First-principles data

formula, symmetry, system, method, remark, result
InGaZnO4 (R3m) doped with antimony to 7.7×10²⁰ atoms/cm³ (6.25% of the zinc sites), -, "crystal with Ga and Zn in separate layers, periodic array of neutral dopants, at the undoped r2SCAN lattice, site symmetry m, no spin-orbit coupling", r2SCAN, the same calculation in HSE06 missed its lab check, "calculated electron-induced band gap change in the pristine host (jellium model, equal carrier density) -0.001 eV; optical band gap widening (undoped host, same electron concentration, jellium background) 1.007 eV; optical effective mass for the same electron doping modelled by a uniform neutralising background instead of dopants 0.390 m0; intraband plasma frequency of the pure host at equal electron doping with a homogeneous neutralizing background 1.65 eV"
dissociation of adsorbed C2H6 into 2 adsorbed CH3 on Si-terminated IrSi(011) (lattice parameters b < a < c), -, -, optB88-vdW//rev-vdW-DF2, not checked against measurements, Δ_rE for separately adsorbed species -0.89 eV
diamond cubic Si, Fd-3m, "Au on Si's site next to C on Si's site, charge -1, spin 1, about C3v symmetry, nucleus: Si with 4 Si at 2.35 to 2.38 Å, 5.51 Å from the atom with the most spin, mean of 3 alike", r2SCAN on HSE06 geometries, the isotropic part lacks core polarization, isotropic ²⁹Si hyperfine parameter A_iso -5.49 MHz; axial component b of the ²⁹Si hyperfine tensor (A∥ = a + 2b) -0.52 MHz
NH2(a) + O(a) → NH(a) + OH(a) on CsCl-type RuSi(110) (Ru/Si-terminated), -, -, harmonic transition-state theory on RPBE//rev-vdW-DF2, a lower minimum lies just before the saddle, "log10(k_f/s⁻¹) at 200 °C, per site at unit coverages 6.4; log10(k_f/s⁻¹) at 300 °C, per site at unit coverages 7.5; log10(k_f/s⁻¹) at 400 °C, per site at unit coverages 8.3"
α-cristobalite SiO2(101) with 4.9 single silanols per nm², -, "N atom (in C7H20HfN3; bonded to H, C and Hf; accepting an H bond from O) of the adsorbed product of the step O-Hf(NEtMe)3* + MeNH2 → O-Hf(NHMe)(NEtMe)2* + HNEtMe (earlier: Hf(NEtMe)4 binds at O-H and loses NEtMe as HNEtMe), coverage 0.61 per nm²", PBEsol ΔSCF on r2SCAN+rVV10 geometries, not checked against measurements; the product may have lower forms, core-level N 1s binding-energy shift (relative to N bonded to 2 H and C in gaseous MeNH2) -1.74 eV
dissociative ionization of gaseous GeH2Cl2 into GeHCl2 + H⁺ + 2 e⁻ by electron impact, -, -, ωB97M-V//ωB97X-D3(BJ), not checked against measurements, thermochemical threshold E_th(0 K) 16.83 eV
AlN(0001) surface with three F atoms per four surface Al atoms, -, surface Al atom (bonded to 3 N and 2 F; 1.7 Å below the surface's top heavy atom; one of 3 alike), r2SCAN on r2SCAN+rVV10 geometries, the slab has an unscreened polarization field, "Bader charge on Al in the ground state 2.44 e; Bader charge on core-ionised Al, counting the hole's positive charge 2.67 e"
the gas-phase reaction SiH4 → SiH3 + H, -, -, a collision-limit estimate on r2SCAN-D4//PBE0-D3(BJ), not checked against measurements, "upper-bound log10 k(p→∞) at 200 °C, with k in s⁻¹ -23.1; upper-bound log10 k(p→∞) at 300 °C, with k in s⁻¹ -16.0; upper-bound log10 k(p→∞) at 400 °C, with k in s⁻¹ -11.1"
H-covered Si(001)-2×1, -, "reaction GeH3SiH3(g) + H* → SiH3* + GeH4(g) (exchange with a surface group; the two bonds swap partners) at a surface Ge atom next to Ge, 2.36 nm² cell", RPBE//r2SCAN+rVV10, not checked against measurements, "E_ads before reaction (negative = bound) 0.39 eV; reaction energy from separated reactants to separated products -0.10 eV; reaction energy ΔE_r before product desorption, referenced to the separated reactants 0.13 eV; ΔE for desorption of the volatile product -0.23 eV"
3C-SiC (F-43m) with Ge on 1.56% of the C sites (7.6×10²⁰ cm⁻³), -, "periodic array of neutral dopants, at the undoped r2SCAN lattice, no spin-orbit coupling", LAK on r2SCAN geometries, not checked against measurements, ratio of free-carrier concentration in the host bands to dopant concentration 0.00
Mo(110) surface with a 1/2 ML (2×1) oxygen overlayer in threefold sites, -, "surface Mo atom (bonded to O and 10 Mo, and to O of the adsorbate; 1.1 Å below the adsorbate-free surface's top heavy atom; one of 2 alike) beside reacted SiMe3(OEt) (split into C3H9Si (on O) and C2H5O (on Mo)), coverage 0.89 per nm²", RPBE ΔSCF on r2SCAN+rVV10 geometries, "its lab check passed, but had no case like this; other products may be lower", molybdenum 3d5/2 electron binding energy below the Fermi level after calibration against a single experimental peak 228.10 eV; XPS chemical shift of Mo 3d5/2 from the substrate component 0.21 eV
clean Cu(111) surface, -, "reaction AlMe3 → AlMe2* + Me* (AlMe3 = trimethylaluminium) at a full inhibitor layer of acetic acid (bound by AcOH → C2H3O2* + ½ H2; 6.7 per nm²), 1.48 nm² cell, gas at 10 Pa", transition-state theory on rev-vdW-DF2//r2SCAN+rVV10, "not checked against measurements; from a constrained structure, not a true saddle; the inhibitors move aside, over an unknown barrier; with estimated vibrations", Arrhenius parameter E_a for the rate constant from the adsorbed state at 250 °C 0.54 eV; log10(k/s⁻¹) from the adsorbed state at 250 °C 6.4; log10 of the reverse rate constant in s⁻¹ at 250 °C -3.0; log10 of the probability of reaction per gas-surface collision at 250 °C -7.4
the gas-phase dissociative electron attachment e⁻ + CHF=CH → C2HF⁻ + H, -, parent molecule: 2-fluorovinyl radical, r2SCAN-D4//ωB97X-D3(BJ), not checked against measurements, thermochemical threshold E_th(0 K) 2.32 eV
CH2CH2CH2CH2CH ring adsorbed on Rh(111), -, -, rev-vdW-DF2, "some starts fell apart, so it may be short-lived", net Bader charge of the adsorbate -0.02 e; work function shift on adsorption at 1 adsorbate per 1.01 nm² -0.85 eV; highest harmonic vibrational frequency of the adsorbate 2995 1/cm
electron-impact ion-pair formation from gas-phase ScCl3(AsH3) giving ScCl2(AsH3)⁺ and Cl⁻, -, -, r2SCAN-D4//ωB97X-D3(BJ), not checked against measurements, thermochemical threshold E_th(0 K) 7.96 eV
"second intermediate in the aqueous cleavage of the Si-Si bond of Si(OH)2-Si on an edge of a ten-atom cage cut from silicon and capped with H, as on a (100) face (a cluster model of silicon) by OH⁻", -, "3 further explicit waters, etchant at 1 mol/L, associative path; at this point: with the bond broken and a new group on the center", B3LYP-D4/C-PCM, -, r(Si–Si_leaving) 4.265 angstrom
Ta(110) with one top-layer Ta atom replaced by Al, -, -, rev-vdW-DF2, -, height of the aluminum atom over the uppermost atoms of the pristine surface 0.00 angstrom; off-site displacement of Al 0.00 angstrom; nearest Al–Ta separation 2.83 angstrom; Bader net atomic charge Q(Al) -0.03 e; largest atomic displacement in the host lattice 0.10 angstrom
W, Im-3m, "in uniaxial strain normal to (111), lateral lattice held", r2SCAN, -, elastic strain energy per atom under a tensile strain of 1.2% 3.7 meV/atom; elastic strain energy per atom under a tensile strain of 3% 21.8 meV/atom; elastic strain energy per atom under a tensile strain of 6% 79.7 meV/atom; elastic strain energy per atom under a tensile strain of 9% 165.6 meV/atom; elastic strain energy per atom under a tensile strain of 12% 272.5 meV/atom; elastic strain energy per atom under a tensile strain of 15% 394.0 meV/atom
Sr-doped tetragonal (P42/nmc) HfO2 with Sr on 9.38% of cation sites and compensating vacancies on 4.69% of O sites, -, "stress-free, one quasi-random Hf29Sr3O61 cell", LDA, "not checked against measurements; the tetragonal cell is distorted, and is tetragonal only on average", shortest axis of the pseudocubic unit cell 5.053 angstrom; intermediate edge length of the pseudocubic cell 5.078 angstrom; largest pseudocubic lattice parameter 5.101 angstrom
[Zn(C3H2O4)2(H2O)]²⁻ anion in water, -, "trigonal bipyramidal, singlet, ligand bound by 4 carboxyl O; ligand, in any protonation state: malonate", ωB97M-V/SMD//B3LYP-D4 with no outer waters, -, IAO charge on Zn 1.56 e; mean intrinsic atomic orbital charge per malonate ligand -1.81 e; net charge on the water ligand from IAO population analysis 0.06 e; intrinsic atomic orbital (IAO) charge of the most positive hydrogen 0.434 e
clean β-Mo2N(001) surface, -, surface Mo atom (bonded to 3 N; 0.3 Å below the surface's top heavy atom; one of 8 alike), r2SCAN on r2SCAN+rVV10 geometries, -, "Bader charge on Mo in the ground state 0.92 e; Bader charge on core-ionised Mo, counting the hole's positive charge 0.52 e"
bimolecular gas-phase insertion step SiCl2 + NbF5 → Nb(SiCl2F)F4, -, -, CCSD(T)//ωB97X-D3(BJ), the same calculation in ωB97M-V missed its lab check on transition metals' reaction enthalpies, enthalpy change from reactants to products at 298 K -118.6 kJ mol⁻¹
short-circuited Mo(110)/Pca2_1-Hf0.5Zr0.5O2(001)/Mo(110) heterostructure, -, "8 cation planes thick, ordered alloy, bcc Mo strained to fit the film, abrupt single-domain model, polarization counted from cubic fluorite, with 1/2 O added for each outermost cation at its top interface, polarized away from the top interface", r2SCAN+rVV10, not checked against measurements, change in conduction band offset at the top electrode relative to the stoichiometric interface -0.21 eV
"aqueous conversion of [Cu(C5H5N)(H2O)4]²⁺ (square pyramidal, doublet, ligand bound by 1 ring N) to [Cu(C5H5N)(H2O)5]²⁺ (octahedral, doublet, ligand bound by 1 ring N)", -, "balanced by liquid water; ligand, in any protonation state: pyridine", ωB97M-V/SMD//B3LYP-D4 with no outer waters, not checked against measurements, standard Gibbs free energy change at 25 °C 0.7 kJ mol⁻¹
the product complex of the gas-phase ligand exchange Ga(CH3)3 + Al(C2H5)3 → Ga(C2H5)(CH3)2 + Al(C2H5)2(CH3), -, singlet, PW6B95-D3(BJ)//ωB97X-D3(BJ), not checked against measurements, enthalpy relative to the separated reactants at 298 K -69.4 kJ mol⁻¹
Pd_3/GaN(10-10) (clean surface), -, lowest flat-lying form, r2SCAN+rVV10, -, "shortest Pd-Pd internuclear distance in the cluster 2.58 angstrom; shortest distance to a surface N atom 2.12 angstrom; total Bader charge of the cluster 0.00 e; Hirshfeld-partitioned net spin moment on the supported cluster 1.6 Bohr magnetons; adhesion energy of the cluster to the support, without cluster relaxation energy (positive = attractive) 5.93 eV"
vapor-phase elimination of atomic Cl from BCl3(AsH3) to give BCl2(AsH3), -, -, CCSD(T)//ωB97X-D3(BJ), not checked against measurements, bond cleavage energy at 0 K 4.61 eV
tungstenite (tungsten disulphide), P63/mmc, Cr(i) defect, DD-RSH-CAM, a lower state may be missing; a less sure level; less sure for a partly filled d or f shell; this method missed its lab check, double donor level (2+/+) above E_v 0.33 eV; double donor level (2+/+) below E_c 1.29 eV
amorphous Si4O5N2, -, one triplet O2 molecule, transition-state theory on r2SCAN+rVV10, not checked against measurements; a learned potential made the glass; the search can miss sites where the gas takes an electron or reacts; uncertain by an order of magnitude or more; a real film may be far more permeable, "base-10 logarithm of the dilute-gas permeability P in mol/(m s Pa) at 25 °C, median across 5 cells -36.6; base-10 logarithm of the dilute-gas permeability P in mol/(m s Pa) at 200 °C, median across 5 cells -28.7; base-10 logarithm of the dilute-gas permeability P in mol/(m s Pa) at 400 °C, median across 5 cells -24.7; base-10 logarithm of the dilute-gas permeability P in mol/(m s Pa) at 900 °C, median across 5 cells -20.4"
interstitial O in a non-crystalline In-Ga-Zn mixed oxide (In:Ga:Zn = 1:2:1 by moles of metal), -, "at a site where it rests at charge 0 as a peroxide ion, with O bonded to Ga at 1.97 Å, Zn at 2.06 Å, and O bonded to In at 2.15 Å, In at 2.16 Å, Fermi level at the conduction band minimum, against ½O2", r2SCAN, "a learned potential made the glass; not checked against measurements, and a related check on crystals missed; a single hole may be bound too weakly; one site in one model", formation energy in charge state -1 0.42 eV
amorphous Al2O3, -, "one Ar atom, at one cell's bottleneck, in a ring of 5 Al and 5 O atoms, centred 1.87 Å from the nearest atom of the undisturbed glass, closest contact Ar to O 2.41 Å", PBE0-D3(BJ) on r2SCAN+rVV10 geometries, not checked against measurements; a learned potential made the glass; bonds of the glass change, "activation energy for permeation, from the gas phase to the top of the easiest path through the glass 5.01 eV; energy barrier for diffusion along the easiest path through the glass (highest point minus lowest-energy site) 4.24 eV"
Ta in place of Hf paired with N in place of O at the 180° domain wall on (010) in polar orthorhombic (Pca21) HfO2, -, "with the tetragonal pattern kept and the polar layers in register, charge 0, defect at (0, 0, 0) and (0.25, -0.25, 0.25) of the non-polar parent's cell, 3-fold O site, one defect per 53 Å² of wall, wall moving with oxygen staying in its cation tetrahedron", HSE06 on r2SCAN+rVV10 geometries, not checked against measurements, "easier-direction activation barrier for a domain-wall step across the defect 0.070 eV; energy barrier for the domain wall to step through the defect in the harder direction 0.249 eV; overall DW propagation barrier across the defect site (easier direction) 0.360 eV; overall migration barrier of the domain wall past the defect in the harder direction 0.852 eV; barrier to domain-wall motion in the defect-free reference, same wall area 0.254 eV"